Simulation summary

Calculations on tetragonal Ag2CuNTe4 in I-4 with DFT-HSE06 yield a computed E_gap of 0.00 eV.
Calculations on TaNi6Cd in P4/mmm (-3% biaxial strain in the (001) plane, other dimensions held) with SevenNet-l3i5 (machine-learned potential) yield an energy difference ΔE with respect to the unstrained lattice of 32.25 meV/atom and a half-trace of the in-plane stress tensor (compression negative) of -14.85 GPa.
With optPBE-vdW, we obtain for B2Al4N5As in P3m1 a cell volume per atom of 11.0 Å3/atom.
Calculations on trigonal TaSn3S7Te in P3m1 with HSE06+D3(BJ) (remark: doubtful: it includes the strain energy of another functional's geometry) yield a formation energy of -0.43 eV per atom.
With r²SCAN+rVV10, we obtain for rhombohedral SrNiH6 in R-3m a median optical transition energy E_med of 5.333 eV.
With HSEsol, we obtain for monoclinic HfZrVTe6 in Cm (ferromagnetic configuration) a magnetization M of 0.19 μB/atom.
Calculations on Ni10SnSiSe4 in Cmmm (-0.8% uniaxial strain along [001]) with N12 yield a DOS near EF (about ±0.4 eV) of 0.593 states/eV per atom.
With DFT-PBEsol, we obtain for rhombohedral MgVN2 in R-3m (antiferromagnetic order between adjacent (10-11) planes) a magnetization M of 0.00 μB/atom.